Computed values

- amorphous In-Ga-Zn oxide (In:Ga:Zn = 1:1:4), 13 non-hydroxyl O atoms (those within 4 Å of the defect) at interstitial H (charge +1; as a hydroxyl; nearest metals Ga at 2.5 Å, Zn at 2.5 Å, Zn at 2.5 Å, Zn at 2.6 Å and Zn at 2.9 Å): DFT-r2SCAN (remark: not checked against measurements; a learned potential made the glass; without the cell's charged background, about 0.2 eV higher per unit of positive charge) average initial-state O 1s BE shift vs. the same atoms in the defect-free cell 0.16 eV
- amorphous In-Ga-Zn-O (In:Ga:Zn = 2:2:1), 11 O atoms (those within 4 Å of the defect) at interstitial H (charge -1; as H on metal; nearest metals Ga at 1.6 Å, In at 2.7 Å, Zn at 2.8 Å, In at 3.1 Å and Ga at 3.5 Å): DFT-r2SCAN (remark: not checked against measurements; a learned potential made the glass; usually not the lowest form at this charge; includes a lasting rearrangement of the glass; without the cell's charged background, about 0.2 eV higher per unit of positive charge) average initial-state O 1s BE shift vs. the same atoms in the defect-free cell 0.01 eV
- amorphous In-Ga-Zn-O (In:Ga:Zn = 1:3:6), 11 O atoms (those within 4 Å of the defect) at an O vacancy (charge +2; the missing O was bonded to 1 Ga and 3 Zn; nearest metals Zn at 2.1 Å, Zn at 2.4 Å, Ga at 2.5 Å, Ga at 2.9 Å and Zn at 3.2 Å): DFT-r2SCAN (remark: not checked against measurements; a learned potential made the glass; the structure isn't a minimum in HSE06; includes a lasting rearrangement of the glass; without the cell's charged background, about 0.2 eV higher per unit of positive charge) average initial-state O 1s BE shift vs. the same atoms in the defect-free cell 0.03 eV
- amorphous In-Zn oxide (In:Zn = 1:5), 13 O atoms (those within 4 Å of the defect) at interstitial H (charge -1; as H on metal; nearest metals Zn at 1.6 Å, Zn at 1.9 Å, Zn at 2.4 Å, Zn at 2.4 Å and Zn at 2.9 Å): DFT-r2SCAN (remark: not checked against measurements; a learned potential made the glass; usually not the lowest form at this charge; without the cell's charged background, about 0.2 eV higher per unit of positive charge) average initial-state O 1s BE shift vs. the same atoms in the defect-free cell -0.12 eV
- non-crystalline In-Ga oxide of metal composition In:Ga = 1:5, 12 O atoms (those within 4 Å of the defect) at interstitial H (charge -1; as H on metal; nearest metals Ga at 1.7 Å, In at 2.3 Å, Ga at 2.5 Å, In at 2.8 Å and In at 3.1 Å): DFT-r2SCAN (remark: not checked against measurements; a learned potential made the glass; usually not the lowest form at this charge; without the cell's charged background, about 0.2 eV higher per unit of positive charge) average initial-state O 1s BE shift vs. the same atoms in the defect-free cell -0.21 eV
- low-density amorphous structure of InGaZnO4 at 4.75 grams per cubic centimetre, 11 non-hydroxyl O atoms (those within 4 Å of the defect) at interstitial H (charge +1; as a hydroxyl; nearest metals Ga at 2.4 Å, In at 2.6 Å, Zn at 2.8 Å, Ga at 3.2 Å and Zn at 3.3 Å): DFT-r2SCAN (remark: not checked against measurements; a learned potential made the glass; without the cell's charged background, about 0.2 eV higher per unit of positive charge) average initial-state O 1s BE shift vs. the same atoms in the defect-free cell 0.26 eV
- HfO2 on Ga-terminated GaAs(001), model's 12 O atoms bonded to two Hf and one Ga in the amorphous HfO2 in a stack: PBEsol on HSE06 geometries (remark: atoms' shifts narrowly missed their lab check; one small model of the interface) ⟨ΔE_B⟩ of O 1s (initial state, zero at the mean line inside the amorphous HfO2) 0.33 eV, minimum O 1s binding energy shift without final-state screening, measured from the average line inside the amorphous HfO2 -0.32 eV, highest O 1s core-level BE shift excluding final-state effects, referenced to the mean line inside the amorphous HfO2 0.61 eV
- non-crystalline Ga2O3, 13 O atoms (those within 4 Å of the defect) at an O vacancy holding one H (charge +1; as H on metal; the missing O was bonded to 3 Ga; nearest metals Ga at 1.7 Å, Ga at 2.5 Å, Ga at 2.6 Å, Ga at 3.6 Å and Ga at 3.6 Å): DFT-r2SCAN (remark: not checked against measurements; a learned potential made the glass; includes a lasting rearrangement of the glass; without the cell's charged background, about 0.2 eV higher per unit of positive charge) average initial-state O 1s BE shift vs. the same atoms in the defect-free cell -0.02 eV
- amorphous In-Ga-Zn-O (In:Ga:Zn = 4:2:3), 12 O atoms (those within 4 Å of the defect) at an O vacancy holding one H (charge +1; as H on metal; the missing O was bonded to 1 In, 1 Ga and 1 Zn; nearest metals Ga at 2.0 Å, Zn at 2.0 Å, In at 2.2 Å, In at 3.2 Å and In at 3.3 Å): DFT-r2SCAN (remark: not checked against measurements; a learned potential made the glass; includes a lasting rearrangement of the glass; without the cell's charged background, about 0.2 eV higher per unit of positive charge) average initial-state O 1s BE shift vs. the same atoms in the defect-free cell 0.18 eV
- amorphous In-Ga-Zn-O (In:Ga:Zn = 2:1:2), 14 non-hydroxyl O atoms (those within 4 Å of the defect) at interstitial H (charge +1; as a hydroxyl; nearest metals Ga at 2.3 Å, Ga at 2.3 Å, Zn at 2.7 Å, In at 2.8 Å and Zn at 3.0 Å): DFT-r2SCAN (remark: not checked against measurements; a learned potential made the glass; without the cell's charged background, about 0.2 eV higher per unit of positive charge) average initial-state O 1s BE shift vs. the same atoms in the defect-free cell 0.22 eV
- TiN(001)/monoclinic HfO2(010)/TiN(001) capacitor with excess oxygen (3.7 atoms/nm²), model's 20 O atoms bonded to two Hf and one Ti in the monoclinic HfO2(010) in a stack: PBEsol on r2SCAN geometries (remark: atoms' shifts narrowly missed their lab check; one small model of the interface; the shift's zero is unsure by a few tenths of an eV) mean initial-state O 1s chemical shift referenced to the average binding energy in monoclinic HfO2(010) between 3 and 5.5 Å from the metal 0.01 eV, min ΔE_init(O 1s) relative to the mean binding energy 3–5.5 Å from the metal in monoclinic HfO2(010) -0.15 eV, maximum initial-state (IS) O 1s core-level binding-energy shift, with zero at the mean line 3–5.5 Å into the monoclinic HfO2(010) from the metal 0.17 eV
- amorphous InGaZnO4 with an amorphous SiO2 overlayer (model #2), model's 5 O atoms bonded to one In and one Si in the amorphous SiO2 in a stack: PBEsol on HSE06 geometries (remark: atoms' shifts narrowly missed their lab check; one small model of the interface; includes this model's interface dipole) ⟨ΔE_B⟩ of O 1s (initial state, zero at the mean line inside the amorphous InGaZnO4) -0.90 eV, minimum O 1s binding energy shift without final-state screening, measured from the average line inside the amorphous InGaZnO4 -1.37 eV, highest O 1s core-level BE shift excluding final-state effects, referenced to the mean line inside the amorphous InGaZnO4 -0.52 eV
- amorphous In-Ga-Zn-O (In:Ga:Zn = 1:2:1), 99 O atoms, quenched sample no. 1, free of defects: DFT-r2SCAN (remark: not checked against measurements; a learned potential made the glass) initial-state O 1s core-electron binding energy (CEBE) relative to the mean of all O atoms, averaged across the 11 with bonds to 2 Ga and 1 Zn -0.09 eV, initial-state O 1s core-electron binding energy (CEBE) relative to the mean of all O atoms, averaged across the 3 with bonds to 2 Ga and 2 Zn -0.04 eV, initial-state O 1s core-level shift (CLS) from the mean binding energy of all O sites, averaged over the 8 with 3 Ga nearest neighbours 0.14 eV, initial-state O 1s core-electron binding energy (CEBE) relative to the mean of all O atoms, averaged across the 3 with bonds to 3 Ga and 1 Zn -0.01 eV, initial-state O 1s core-electron binding energy (CEBE) relative to the mean of all O atoms, averaged across the 3 with bonds to 1 Ga and 3 Zn -0.21 eV, initial-state O 1s core-electron binding energy (CEBE) relative to the mean of all O atoms, averaged across the 8 with bonds to 2 In and 1 Ga -0.30 eV
- HfO2 on Al2O3 (both amorphous), model's 15 O atoms bonded to two Hf and one Al in the amorphous HfO2 in a stack: PBEsol on HSE06 geometries (remark: atoms' shifts narrowly missed their lab check; one small model of the interface) ⟨ΔE_B⟩ of O 1s (initial state, zero at the mean line inside the amorphous HfO2) -0.06 eV, minimum O 1s binding energy shift without final-state screening, measured from the average line inside the amorphous HfO2 -0.45 eV, highest O 1s core-level BE shift excluding final-state effects, referenced to the mean line inside the amorphous HfO2 0.24 eV
- non-crystalline In-Ga oxide of metal composition In:Ga = 3:1, 12 non-hydroxyl O atoms (those within 4 Å of the defect) at interstitial H (charge +1; as a hydroxyl; nearest metals In at 2.8 Å, Ga at 2.9 Å, In at 2.9 Å, In at 3.1 Å and In at 3.1 Å): DFT-r2SCAN (remark: not checked against measurements; a learned potential made the glass; includes a lasting rearrangement of the glass; without the cell's charged background, about 0.2 eV higher per unit of positive charge) average initial-state O 1s BE shift vs. the same atoms in the defect-free cell -0.01 eV
- amorphous In-Ga-Zn oxide (In:Ga:Zn = 1:4:1), 12 O atoms (those within 4 Å of the defect) at an O vacancy (charge +2; the missing O was bonded to 2 In and 1 Ga; nearest metals Ga at 2.2 Å, In at 2.5 Å, In at 2.6 Å, Ga at 3.1 Å and In at 3.4 Å): DFT-r2SCAN (remark: not checked against measurements; a learned potential made the glass; without the cell's charged background, about 0.2 eV higher per unit of positive charge) average initial-state O 1s BE shift vs. the same atoms in the defect-free cell 0.36 eV
- amorphous Al2O3 on amorphous SiO2, model's 15 O atoms bonded to one Al and one Si in the amorphous SiO2 in a stack: PBEsol on HSE06 geometries (remark: atoms' shifts narrowly missed their lab check; one small model of the interface; includes this model's interface dipole) ⟨ΔE_B⟩ of O 1s (initial state, zero at the mean line inside the amorphous Al2O3) -0.48 eV, minimum O 1s binding energy shift without final-state screening, measured from the average line inside the amorphous Al2O3 -0.96 eV, highest O 1s core-level BE shift excluding final-state effects, referenced to the mean line inside the amorphous Al2O3 -0.03 eV
- non-crystalline In-Ga oxide of metal composition In:Ga = 1:1, 11 non-hydroxyl O atoms (those within 4 Å of the defect) at interstitial H (charge +1; as a hydroxyl; nearest metals Ga at 2.4 Å, In at 2.7 Å, Ga at 3.0 Å, Ga at 3.0 Å and In at 3.1 Å): DFT-r2SCAN (remark: not checked against measurements; a learned potential made the glass; without the cell's charged background, about 0.2 eV higher per unit of positive charge) average initial-state O 1s BE shift vs. the same atoms in the defect-free cell 0.14 eV
- Al2O3 on In3GaZn2O8 (both amorphous), model's 2 O atoms bonded to two Ga and one In in the amorphous In3GaZn2O8 in a stack: PBEsol on HSE06 geometries (remark: atoms' shifts narrowly missed their lab check; one small model of the interface) ⟨ΔE_B⟩ of O 1s (initial state, zero at the mean line inside the amorphous In3GaZn2O8) 0.70 eV, minimum O 1s binding energy shift without final-state screening, measured from the average line inside the amorphous In3GaZn2O8 0.62 eV, highest O 1s core-level BE shift excluding final-state effects, referenced to the mean line inside the amorphous In3GaZn2O8 0.77 eV
- amorphous Ga-Zn oxide (Ga:Zn = 1:1), 11 O atoms (those within 4 Å of the defect) at an O vacancy holding one H (charge +1; as H on metal; the missing O was bonded to 2 Ga and 2 Zn; nearest metals Zn at 1.6 Å, Zn at 1.9 Å, Ga at 3.1 Å, Zn at 3.1 Å and Ga at 3.2 Å): DFT-r2SCAN (remark: not checked against measurements; a learned potential made the glass; includes a lasting rearrangement of the glass; without the cell's charged background, about 0.2 eV higher per unit of positive charge) average initial-state O 1s BE shift vs. the same atoms in the defect-free cell 0.04 eV
- amorphous In-Ga-Zn-O (In:Ga:Zn = 2:1:1), 12 O atoms (those within 4 Å of the defect) at an O vacancy (charge 0; the missing O was bonded to 3 In and 1 Zn; nearest metals Zn at 1.7 Å, In at 2.1 Å, In at 2.1 Å, In at 2.6 Å and In at 3.5 Å): DFT-r2SCAN (remark: not checked against measurements; a learned potential made the glass) average initial-state O 1s BE shift vs. the same atoms in the defect-free cell -0.07 eV
- non-crystalline In2O3, 11 non-hydroxyl O atoms (those within 4 Å of the defect) at interstitial H (charge +1; as a hydroxyl; nearest metals In at 2.6 Å, In at 2.6 Å, In at 2.8 Å, In at 2.8 Å and In at 3.5 Å): DFT-r2SCAN (remark: not checked against measurements; a learned potential made the glass; without the cell's charged background, about 0.2 eV higher per unit of positive charge) average initial-state O 1s BE shift vs. the same atoms in the defect-free cell 0.09 eV
- SiO2 on unstrained Si0.25Ge0.75(001), model's 72 O atoms bonded to two Si in the amorphous SiO2 in a stack: PBEsol on HSE06 geometries (remark: atoms' shifts narrowly missed their lab check; one small model of the interface; the alloy is an ordered stand-in) ⟨ΔE_B⟩ of O 1s (initial state, zero at the mean line inside the amorphous SiO2) -0.02 eV, minimum O 1s binding energy shift without final-state screening, measured from the average line inside the amorphous SiO2 -0.26 eV, highest O 1s core-level BE shift excluding final-state effects, referenced to the mean line inside the amorphous SiO2 0.26 eV
- TaN(001)–amorphous HfO2–TaN(001) junction, model's 11 O atoms bonded to three Hf and one Ta in the amorphous HfO2 in a stack: PBEsol on r2SCAN geometries (remark: atoms' shifts narrowly missed their lab check; one small model of the interface; the shift's zero is unsure by a few tenths of an eV) mean initial-state ΔE_B(O 1s) relative to the mean E_B at 3–5.5 Å from the metal in amorphous HfO2 0.33 eV, minimum initial-state O 1s binding energy minus the mean value in the amorphous HfO2 layer 3–5.5 Å from the metal -0.03 eV, highest O 1s binding energy shift without final-state screening, with zero at the mean line in amorphous HfO2 at a distance of 3 to 5.5 Å from the metal 0.61 eV
- non-crystalline In-Zn oxide of metal composition In:Zn = 5:1, 11 O atoms (those within 4 Å of the defect) at an O vacancy (charge +2; the missing O was bonded to 4 In; nearest metals In at 2.3 Å, In at 2.5 Å, In at 2.6 Å, In at 2.7 Å and Zn at 3.2 Å): DFT-r2SCAN (remark: not checked against measurements; a learned potential made the glass; without the cell's charged background, about 0.2 eV higher per unit of positive charge) average initial-state O 1s BE shift vs. the same atoms in the defect-free cell -0.01 eV
- non-crystalline In-Ga oxide of metal composition In:Ga = 2:1, 15 O atoms (those within 4 Å of the defect) at an O vacancy holding two H (charge 0; as two H on metals; the missing O was bonded to 3 In and 1 Ga; nearest metals Ga at 1.9 Å, In at 2.2 Å, In at 2.3 Å, In at 2.5 Å and In at 3.4 Å): DFT-r2SCAN (remark: not checked against measurements; a learned potential made the glass) average initial-state O 1s BE shift vs. the same atoms in the defect-free cell 0.04 eV
- amorphous In-Ga-Zn oxide (In:Ga:Zn = 3:2:1), 13 O atoms (those within 4 Å of the defect) at an O vacancy (charge +2; the missing O was bonded to 4 In; nearest metals In at 2.4 Å, In at 2.6 Å, In at 2.6 Å, In at 2.7 Å and Ga at 3.8 Å): DFT-r2SCAN (remark: not checked against measurements; a learned potential made the glass; without the cell's charged background, about 0.2 eV higher per unit of positive charge) average initial-state O 1s BE shift vs. the same atoms in the defect-free cell 0.15 eV
- amorphous Ga-Zn oxide (Ga:Zn = 1:5), 78 O atoms, defect-free, quenched sample 2: DFT-r2SCAN (remark: not checked against measurements; a learned potential made the glass) initial-state O 1s core-electron binding energy (CEBE) relative to the mean of all O atoms, averaged across the 18 with bonds to 1 Ga and 2 Zn -0.29 eV, initial-state O 1s core-electron binding energy (CEBE) relative to the mean of all O atoms, averaged across the 22 with bonds to 1 Ga and 3 Zn 0.32 eV, initial-state O 1s core-level shift (CLS) from the mean binding energy of all O sites, averaged over the 3 with 3 Zn nearest neighbours -0.83 eV, initial-state O 1s core-level shift (CLS) from the mean binding energy of all O sites, averaged over the 30 with 4 Zn nearest neighbours -0.02 eV
- non-crystalline In-Zn oxide of metal composition In:Zn = 1:3, 10 O atoms (those within 4 Å of the defect) at interstitial H (charge -1; as H on metal; nearest metals Zn at 1.6 Å, Zn at 1.7 Å, Zn at 2.6 Å, Zn at 2.6 Å and Zn at 2.8 Å): DFT-r2SCAN (remark: not checked against measurements; a learned potential made the glass; usually not the lowest form at this charge; includes a lasting rearrangement of the glass; without the cell's charged background, about 0.2 eV higher per unit of positive charge) average initial-state O 1s BE shift vs. the same atoms in the defect-free cell 0.03 eV
- non-crystalline In-Zn oxide of metal composition In:Zn = 1:1, 12 O atoms (those within 4 Å of the defect) at an O vacancy holding one H (charge -1; as H on metal; the missing O was bonded to 1 In and 3 Zn; nearest metals Zn at 1.8 Å, Zn at 2.1 Å, In at 2.2 Å, Zn at 2.4 Å and Zn at 3.3 Å): DFT-r2SCAN (remark: not checked against measurements; a learned potential made the glass; it may ionize in a larger cell; metals trap two of the electrons, and in HSE06 such forms are almost never as stable as charge +1; without the cell's charged background, about 0.2 eV higher per unit of positive charge) average initial-state O 1s BE shift vs. the same atoms in the defect-free cell 0.01 eV
- non-crystalline In-Zn oxide of metal composition In:Zn = 1:2, 11 O atoms (those within 4 Å of the defect) at interstitial H (charge -1; as H on metal; nearest metals Zn at 1.6 Å, In at 1.9 Å, Zn at 2.7 Å, Zn at 2.8 Å and Zn at 2.8 Å): DFT-r2SCAN (remark: not checked against measurements; a learned potential made the glass; the structure isn't a minimum in HSE06; usually not the lowest form at this charge; without the cell's charged background, about 0.2 eV higher per unit of positive charge) average initial-state O 1s BE shift vs. the same atoms in the defect-free cell 0.02 eV
- amorphous In-Ga-Zn-O (In:Ga:Zn = 3:1:1), 13 O atoms (those within 4 Å of the defect) at an O vacancy holding one H (charge +1; as H on metal; the missing O was bonded to 2 In and 2 Zn; nearest metals Zn at 1.8 Å, In at 2.2 Å, Zn at 2.6 Å, In at 3.1 Å and Ga at 3.1 Å): DFT-r2SCAN (remark: not checked against measurements; a learned potential made the glass; without the cell's charged background, about 0.2 eV higher per unit of positive charge) average initial-state O 1s BE shift vs. the same atoms in the defect-free cell 0.10 eV